| formula | space group | system | functional | heat of formation [eV per atom] |
|---|---|---|---|---|
| tetragonal Ag2SiSrTe4 | I-42m, #121 | - | HSEsol | -0.6 |
| trigonal Cs2F6Pt | P-3m1, #164 | - | r2SCAN+rVV10 | -2.4 |
| monoclinic Ag3LiO4V | C2/m, #12 | - | r2SCAN+rVV10 | -1.5 |
| tetragonal BiSrZr | I4/mmm, #139 | nonmagnetic calculation | DFT (r2SCAN) | -0.6 |
| rhombohedral BHTi | R-3m, #166 | - | DFT (PBE) | -0.8 |
| monoclinic OsRuTe4 | P2/m, #10 | - | DFT (r2SCAN) | -0.3 |
| tetragonal B2Ru2Zn | I4_1/amd, #141 | - | DFT (r2SCAN) | -0.2 |
| triclinic O6UV2 | P-1, #2 | - | r2SCAN+U | -3.0 |